Within DFT (r2SCAN), Si at the coherent Σ3 (112)[11̄0] twin STGB of Mo (bcc) (Mo-site substitution, solute areal density 1.37 nm⁻²) is found to have a shortest Si–Mo interatomic distance of 2.65 Å, a net Bader charge of the Si solute atom of -0.58 e and a normal expansion relative to the clean grain boundary of -0.04 Å.